Compound, Symmetry, Method, Formation energy from the elements [eV atom⁻¹]
In2AlGa2P4As, Cm, hybrid DFT (HSE06), -0.46